First-principles data

* orthorhombic BiSF in Pnma, no. 62: r2SCAN+D3(BJ) calculated E<sub>g</sub> 2.26 eV
* rhombohedral NaScO<sub>2</sub> in R-3m, no. 166: r2SCAN+D3(BJ) calculated E<sub>g</sub> 2.44 eV